Simulation summary

[r2SCAN] Ta3Nb2W5 (space group P2/m), neutral W-on-Ta antisite (next to 1 Nb, 3 Ta and 4 W), 40-atom cell: average nearest-neighbor outward relaxation at the defect site = -0.022 angstrom, largest atomic shift in the host crystal = 0.029 angstrom
[r2SCAN] Ru3PtNi3Ge4 (space group P3m1), neutral v_Ge defect (8-fold site), supercell size: 33 atoms: average nearest-neighbor outward relaxation at the defect site = -0.009 angstrom, largest atomic shift in the host crystal = 0.237 angstrom
[HSE06] Tl2ZrSe3 (space group P2_1/m), neutral v_Zr defect, supercell size: 24 atoms: average nearest-neighbor outward relaxation at the defect site = 0.335 angstrom, largest atomic shift in the host crystal = 1.168 angstrom
[r2SCAN] LaIr2GeP (space group P4/nmm), neutral P_Ir defect (4-fold site), supercell size: 30 atoms: average nearest-neighbor outward relaxation at the defect site = 0.174 angstrom, largest atomic shift in the host crystal = 0.361 angstrom
[r2SCAN] YbMgSn (space group P31m), neutral v_Yb defect, supercell size: 27 atoms: average nearest-neighbor outward relaxation at the defect site = -0.029 angstrom, largest atomic shift in the host crystal = 0.208 angstrom
[HSE06] BaCa2Ti2H14 (space group I4/mmm), neutral v_H defect (2-fold site), supercell size: 38 atoms: average nearest-neighbor outward relaxation at the defect site = 0.061 angstrom, largest atomic shift in the host crystal = 1.922 angstrom
[r2SCAN] Mg2AlBiO6 (space group R3), neutral v_O defect (site 2 of 2), supercell size: 40 atoms: average nearest-neighbor outward relaxation at the defect site = 0.080 angstrom, largest atomic shift in the host crystal = 0.263 angstrom
[r2SCAN] ordered Ba0.5Sr0.5Te (space group P4/mmm), neutral v_Te defect (next to 2 Ba and 4 Sr), supercell size: 32 atoms: average nearest-neighbor outward relaxation at the defect site = -0.020 angstrom, largest atomic shift in the host crystal = 0.103 angstrom
[r2SCAN] Hf3Au2CuAl3 (space group P31m), neutral v_Al defect, supercell size: 27 atoms: average nearest-neighbor outward relaxation at the defect site = -0.019 angstrom, largest atomic shift in the host crystal = 0.084 angstrom
[r2SCAN] Fe3RhCo2 (space group P4/mmm), neutral Fe_Co defect, supercell size: 24 atoms: average nearest-neighbor outward relaxation at the defect site = 0.003 angstrom, largest atomic shift in the host crystal = 0.005 angstrom
[r2SCAN] Ga5AlAs5Sb (space group Pm), neutral v_Ga defect (site 4 of 5), supercell size: 24 atoms: average nearest-neighbor outward relaxation at the defect site = -0.240 angstrom, largest atomic shift in the host crystal = 0.384 angstrom
[r2SCAN] CaNbPd6 (space group P4/mmm), neutral v_Pd defect (next to 2 Ca, 2 Nb and 8 Pd), supercell size: 32 atoms: average nearest-neighbor outward relaxation at the defect site = -0.032 angstrom, largest atomic shift in the host crystal = 0.144 angstrom
[r2SCAN] K2PtAs2 (space group C2/c), neutral As vacancy, 30-atom cell: average nearest-neighbor outward relaxation at the defect site = -0.261 angstrom, largest atomic shift in the host crystal = 0.817 angstrom
[r2SCAN] Ti5InGa2 (space group I4/mcm), neutral Ti_Ga defect, supercell size: 32 atoms: average nearest-neighbor outward relaxation at the defect site = 0.013 angstrom, largest atomic shift in the host crystal = 0.082 angstrom
[r2SCAN] La2NiAg (space group P2_1/m), neutral Ag_La defect (next to 3 Ag and 4 Ni), supercell size: 32 atoms: average nearest-neighbor outward relaxation at the defect site = 0.028 angstrom, largest atomic shift in the host crystal = 0.274 angstrom
[r2SCAN] BeCd2Zn5Te8 (space group R3m), neutral Zn vacancy (site 5 of 5), 48-atom cell: average nearest-neighbor outward relaxation at the defect site = -0.129 angstrom, largest atomic shift in the host crystal = 0.142 angstrom